* amorphous In-Ga-Zn-O (In:Ga:Zn = 1:2:1), O atom (neighbours Ga at 1.92 Å (which has 4 O), Ga at 1.94 Å (4 O), In at 2.34 Å (5 O), In at 2.38 Å (6 O); 3.14 Å from the defect) at an O vacancy with two H 2.4 and 2.7 Å away (charge +1; as H2; the missing O was bonded to 1 In, 1 Ga and 1 Zn; the metals nearest to the vacant site are Ga at 2.0 Å, Zn at 2.0 Å, In at 2.9 Å, Ga at 3.1 Å and Ga at 3.2 Å): HSE06 on r²SCAN geometries (remark: not checked against measurements; a learned potential made the glass; this form is never the stable one in HSE06) isotropic component of the ¹⁷O hyperfine tensor -31.2 MHz, principal ¹⁷O hyperfine coupling constant of smallest magnitude -21.6 MHz, ¹⁷O hyperfine principal value (intermediate in magnitude) -21.8 MHz, ¹⁷O HFC tensor principal value of greatest magnitude -50.2 MHz